Simulation summary

## Cu2Ru2LaC [P4/mmm, No. 123]
r2SCAN-L results
electronic DOS in a window of about ±0.2 eV centered on the Fermi energy: 0.820 states/eV per atom

## γ-FeSi2, +1.2% biaxial strain in the (001) plane
r2SCAN results
electronic DOS in a window of about ±0.2 eV centered on the Fermi energy: 0.839 states/eV per atom
mean Fermi velocity ⟨vF⟩: 4.248 10⁵ m/s
strain energy: 1.108 meV atom⁻¹
average of the two in-plane principal stresses (tension taken as positive): 1.523 GPa

## CoTi3 [P63/mmc, No. 194], on the lattice of Ti3Ga
r2SCAN results
electronic DOS in a window of about ±0.2 eV centered on the Fermi energy: 1.631 states/eV per atom

## Ag2Au2CaBa [P-3m1, No. 164]
HSE06 results
electronic DOS in a window of about ±0.2 eV centered on the Fermi energy: 0.283 states/eV per atom
modulus of rigidity (Hill average): 18.20 GPa
Hill Young's modulus EH: 48.26 GPa
c11: 89.01 GPa
c12: 56.41 GPa
c13: 23.65 GPa

## RhPtW [I4mm, No. 107]
HSEsol results
electronic DOS in a window of about ±0.2 eV centered on the Fermi energy: 0.524 states/eV per atom
mean Fermi velocity ⟨vF⟩: 6.754 10⁵ m/s

## ZnV5 [Cmmm, No. 65]
vdW-DF results
electronic DOS in a window of about ±0.2 eV centered on the Fermi energy: 1.199 states/eV per atom

## Mo2Ta3 [R-3m, No. 166]
vdW-DF3-opt2 results
electronic DOS in a window of about ±0.2 eV centered on the Fermi energy: 0.718 states/eV per atom

## TlCuTe2 [I-42d, No. 122], -1.5% biaxial strain in the (001) plane, other dimensions held
r2SCAN+SOC results
electronic DOS in a window of about ±0.2 eV centered on the Fermi energy: 0.073 states/eV per atom
strain energy: 4.480 meV atom⁻¹
average of the two in-plane principal stresses (tension taken as positive): -1.552 GPa

## TiZr2V [F-43m]
PBEsol results
electronic DOS in a window of about ±0.2 eV centered on the Fermi energy: 1.712 states/eV per atom
mean Fermi velocity ⟨vF⟩: 3.012 10⁵ m/s
spin polarization P close to the Fermi level: -7.67 %
highest spin magnetic moment among all atomic sites: 1.517 Bohr magnetons

## FeMoV2 [F-43m, No. 216]
vdW-DF-cx results
electronic DOS in a window of about ±0.2 eV centered on the Fermi energy: 0.984 states/eV per atom
mean Fermi velocity ⟨vF⟩: 2.493 10⁵ m/s
spin polarization P close to the Fermi level: 34.74 %
highest spin magnetic moment among all atomic sites: 0.813 Bohr magnetons

## ZrPdGeSi [Pmn21]
vdW-DF-cx results
electronic DOS in a window of about ±0.2 eV centered on the Fermi energy: 0.240 states/eV per atom

## Ir7Ti [Fm-3m, No. 225]
OFR2 results
electronic DOS in a window of about ±0.2 eV centered on the Fermi energy: 0.613 states/eV per atom

## Heusler YCu2In [Fm-3m]
AM05 results
electronic DOS in a window of about ±0.2 eV centered on the Fermi energy: 0.346 states/eV per atom
mean Fermi velocity ⟨vF⟩: 6.562 10⁵ m/s

## Ir2Nb [Cmcm, No. 63]
LDA results
electronic DOS in a window of about ±0.2 eV centered on the Fermi energy: 0.770 states/eV per atom

## GaTa2C [R3m, No. 160]
LAK results
electronic DOS in a window of about ±0.2 eV centered on the Fermi energy: 0.319 states/eV per atom
mean Fermi velocity ⟨vF⟩: 5.985 10⁵ m/s

## Ag2ZnZr [I-4m2, No. 119]
LDA results
electronic DOS in a window of about ±0.2 eV centered on the Fermi energy: 0.408 states/eV per atom
mean Fermi velocity ⟨vF⟩: 4.629 10⁵ m/s

## InZnY2 [Amm2, No. 38]
HSE06 results
electronic DOS in a window of about ±0.2 eV centered on the Fermi energy: 0.588 states/eV per atom
mean Fermi velocity ⟨vF⟩: 3.930 10⁵ m/s

## Z-phase TaCrN [P4/nmm]
PBEsol results
electronic DOS in a window of about ±0.2 eV centered on the Fermi energy: 0.343 states/eV per atom

## AuInAg [R-3m]
WC results
electronic DOS in a window of about ±0.2 eV centered on the Fermi energy: 0.350 states/eV per atom

## AuPdYMg [F-43m, No. 216]
LDA+SOC results
electronic DOS in a window of about ±0.2 eV centered on the Fermi energy: 0.552 states/eV per atom
mean Fermi velocity ⟨vF⟩: 6.365 10⁵ m/s

## In3BP4 [R3m, No. 160], on the lattice of Ga3BP4
AM05 results
electronic DOS in a window of about ±0.2 eV centered on the Fermi energy: 0.056 states/eV per atom

## SrSi [R-3m], on the lattice of SrAl
r2SCAN results
electronic DOS in a window of about ±0.2 eV centered on the Fermi energy: 0.574 states/eV per atom
mean Fermi velocity ⟨vF⟩: 5.767 10⁵ m/s
isotropically averaged Drude plasma energy: 4.591 eV
in-plane Drude plasma frequency: 5.537 eV
direction-averaged ρλ: 16.18 10⁻¹⁶ Ω m²
basal-plane resistivity scaling figure of merit (ρ0λ): 11.31 10⁻¹⁶ Ω m²

## Hf2Ag [I4/mmm], on the lattice of Ti2Ag
BEEF-vdW results
electronic DOS in a window of about ±0.2 eV centered on the Fermi energy: 0.672 states/eV per atom
mean Fermi velocity ⟨vF⟩: 4.279 10⁵ m/s

## W2B [I4/mcm, No. 140], +1.5% biaxial strain in the (110) plane
PBEsol results
electronic DOS in a window of about ±0.2 eV centered on the Fermi energy: 0.569 states/eV per atom
strain energy: 10.19 meV atom⁻¹
average of the two in-plane principal stresses (tension taken as positive): 8.901 GPa

## ZnPtY2 [Amm2, No. 38]
BEEF-vdW results
electronic DOS in a window of about ±0.2 eV centered on the Fermi energy: 0.860 states/eV per atom
mean Fermi velocity ⟨vF⟩: 2.987 10⁵ m/s

## Ir5RhSi4 [C2/m]
optB88-vdW results
electronic DOS in a window of about ±0.2 eV centered on the Fermi energy: 0.225 states/eV per atom

## ScPdAg [Cmcm]
HSE06 results
electronic DOS in a window of about ±0.2 eV centered on the Fermi energy: 0.347 states/eV per atom
modulus of rigidity (Hill average): 38.56 GPa
Hill Young's modulus EH: 103.1 GPa
Voigt-Reuss-Hill Poisson ratio ν_VRH: 0.337
longitudinal sound speed in the polycrystalline material: 4.397 km/s
aggregate shear-wave velocity VS: 2.179 km/s

## CoPtSi4 [P4/mmm], at 9 GPa
HSE06 results
electronic DOS in a window of about ±0.2 eV centered on the Fermi energy: 0.198 states/eV per atom

## Al2La2Y [Cmmm, No. 65]
r2SCAN+SOC results
electronic DOS in a window of about ±0.2 eV centered on the Fermi energy: 1.269 states/eV per atom

## IrRuCaSi2 [I-4m2, No. 119]
LAK results
electronic DOS in a window of about ±0.2 eV centered on the Fermi energy: 0.454 states/eV per atom

## Ti2Ta2GeSi [P4mm, No. 99], +0.75% shear strain between [110] and [001]
LDA results
electronic DOS in a window of about ±0.2 eV centered on the Fermi energy: 0.550 states/eV per atom
strain energy: 0.222 meV atom⁻¹
shear stress: 0.639 GPa

## Sn2Cu2Ag [P-6m2, No. 187]
PBEsol results
electronic DOS in a window of about ±0.2 eV centered on the Fermi energy: 0.369 states/eV per atom
isotropically averaged Drude plasma energy: 6.625 eV
in-plane Drude plasma frequency: 6.862 eV
intraband plasma frequency ωp (E ∥ c): 6.122 eV
direction-averaged ρλ: 10.87 10⁻¹⁶ Ω m²
basal-plane resistivity scaling figure of merit (ρ0λ): 10.56 10⁻¹⁶ Ω m²